Calculated properties

r2SCAN+rVV10 run on Ca6PtAs2 in P-62m finished: average volume per atom = 26.3 Å³/atom
r2SCAN meta-GGA run on Pd3CuGa in No. 63 finished: mean Bader basin volume V_Bader of Pd = 15.9 Å³, mean Bader basin volume V_Bader of Cu = 10.8 Å³, mean Bader basin volume V_Bader of Ga = 11.2 Å³
r2SCAN meta-GGA run on Ca2Pd3P3 in No. 71 finished: ρλ along the worst axis = 74.1 ×10⁻¹⁶ Ω m²
r2SCAN meta-GGA run on Ba4Pb2Zn4B14O31 in No. 1 finished: bulk-to-shear modulus ratio = 1.97, longitudinal wave speed cL = 4.59 km s⁻¹, transverse acoustic velocity = 2.53 km s⁻¹, Debye sound velocity vD = 2.82 km s⁻¹, Debye temp. = 362 K, glass limit of κ_lat = 1.0 W m-1 K-1
r2SCAN meta-GGA run on Nb2W in No. 69 finished: Nb–W nearest-neighbor distance = 2.77 Å
r2SCAN+rVV10 run on CuAlI2Br2 in No. 5 finished: convex hull distance ΔE_hull = 26 meV/atom, cohesive energy = 3.05 eV atom⁻¹, volumetric mass density = 4.35 g/cc, heat of formation with spin-orbit effects included = -0.753 eV atom⁻¹
HSE06 hybrid DFT run on C4H8BrNO2 in No. 19 finished: calculated minimum vertical gap between the valence and conduction bands = 5.87 eV, calculated band gap including spin-orbit coupling = 5.74 eV, calculated lowest direct energy gap with spin–orbit effects = 5.74 eV
r2SCAN meta-GGA run on RbCuUS4 in No. 2 finished: convex hull distance ΔE_hull = 45 meV/atom, cohesive energy = 4.38 eV atom⁻¹, volumetric mass density = 5.02 g/cc, heat of formation with spin-orbit effects included = -1.257 eV atom⁻¹
r2SCAN+rVV10 run on ordered Mg0.5Cd0.5Po in No. 160 finished: convex hull distance ΔE_hull = 4 meV/atom, cohesive energy = 2.52 eV atom⁻¹, volumetric mass density = 6.22 g/cc, heat of formation with spin-orbit effects included = -0.417 eV atom⁻¹
r2SCAN meta-GGA run on ordered CaNi2Sn1.5Ge0.5 in No. 115 finished: hyperbolic spectral bandwidth Δ(ħω) = 0.00 eV, interband ε2 averaged over 800–2500 nm = 38
r2SCAN meta-GGA run on AcNpO4(OH)2 in P-1 finished: energy separation between the two highest valence bands = 0.15 eV
r2SCAN meta-GGA run on YScNi2 in No. 123 finished: modulus of elasticity in shear = 42.0 GPa, elastic modulus = 111 GPa, Poisson's ratio = 0.32, volumetric mass density = 6.03 g/cc, bulk modulus B = 101 GPa, AU = 0.09
r2SCAN meta-GGA run on La4ZnAl2 in No. 166 finished: absorption cross section per particle volume (C_abs/V) for a small sphere immersed in water, 400 to 700 nm = 16 μm²/μm³, absorption cross section per particle volume (C_abs/V) for a small sphere immersed in water, 700 to 1350 nm = 4.7 μm²/μm³
r2SCAN meta-GGA run on Ti4Co3Ni in No. 166 finished: Vzz at the Ni nucleus = 0.08 ×10²¹ V/m², asymmetry parameter η of the Ni EFG tensor = 0.00, absolute value of eQV_zz/h at the nickel nucleus = 0.296 MHz, highest Ni NQR frequency = 0.148 MHz
r2SCAN+rVV10 run on CsHgBr in No. 69 finished: average volume per atom = 42.2 Å³/atom
r2SCAN meta-GGA run on Ca2RhPt2 in No. 71 finished: absorption cross section per particle volume (C_abs/V) for a small sphere immersed in water, 400 to 700 nm = 15 μm²/μm³, absorption cross section per particle volume (C_abs/V) for a small sphere immersed in water, 700 to 1350 nm = 5.1 μm²/μm³